Cs3NiO2(O2)2 (space group C2/c) by r²SCAN+U → density 3.99 g/cm³, energy above competing phases 22 meV/atom